Simulation summary

Compound	Space group	Case	Theory	Remark	Result
cubic InP	F-43m, cubic	point defect Si_{In}, defect charge of +1	GGA-PBEsol	-	diagonal element of the isotropic on-site force-constant matrix of Si 11.8 eV/Å²
zinc blende AlP	-	point defect Si_{Al}, defect charge of +1	GGA-PBEsol	-	diagonal element of the isotropic on-site force-constant matrix of Si 13.6 eV/Å²
ZnInGaO4	R3m	Si on Ga's site, ordered model, charge +1	GGA-PBEsol	-	on-site force constant of Si along the softest direction 18.1 eV/Å²; intermediate principal value of the onsite force-constant tensor Φii of the silicon atom 33.4 eV/Å²; maximum principal value of the onsite force-constant tensor Φii of the silicon atom 33.4 eV/Å²
cubic GaSb	-	point defect Si_{Ga}, defect charge of +1	r²SCAN	-	diagonal element of the isotropic on-site force-constant matrix of Si 9.6 eV/Å²
zinc blende BN	-	point defect Si_{i}, charge state q = 0	GGA-PBEsol	from a small supercell, whose images affect the defect strongly	on-site force constant of Si along the softest direction 29.9 eV/Å²; intermediate principal value of the onsite force-constant tensor Φii of the silicon atom 42.1 eV/Å²; maximum principal value of the onsite force-constant tensor Φii of the silicon atom 42.6 eV/Å²
zinc blende InAs	-	point defect Si_{In}, defect charge of +1	GGA-PBEsol	the host's gap nearly or wholly closes in this functional	diagonal element of the isotropic on-site force-constant matrix of Si 10.1 eV/Å²
4H-SiC	P6_3mc, hexagonal	4H, Si(k) site	r²SCAN	-	on-site force constant of Si along the softest direction 25.7 eV/Å²; intermediate principal value of the onsite force-constant tensor Φii of the silicon atom 26.7 eV/Å²; maximum principal value of the onsite force-constant tensor Φii of the silicon atom 26.7 eV/Å²